Simulation summary

r2SCAN predicts that Sr3GeO [Pnma] (+1.2% uniaxial strain along [010]) has a strain-induced change in total energy of 0.955 meV per atom and an axial stress under uniaxial loading (tensile positive) of 1.039 GPa.